Computed values

Crystal; Case; Functional; Remark; Result
aluminum nitride (AlN); hydrogen–vacancy defect pair (H(i)–V(Al)), charge 0, spin 1, about Cs symmetry, nucleus: Al with 4 N at 1.87 to 1.89 Å, 1.87 Å from the atom with the most spin, mean of 2 alike, the lower in isotropic coupling's size of 2 such; DD-PBE0 on HSE06 geometries; -; "²⁷Al nuclear quadrupole coupling constant (NQCC) 2.60 MHz; integrated spin magnetization in the atom's Voronoi volume -0.002 electrons"
alpha-aluminium oxide; substitutional carbon impurity at the aluminum site, charge +3, spin 1, about C1 symmetry, nucleus: Al with 6 O at 1.83 to 1.99 Å, 1.85 Å from the atom with the most spin; DD-PBE0 on HSE06 geometries; the sign means little, as η is near 1; ²⁷Al nuclear quadrupole coupling constant (NQCC) -2.32 MHz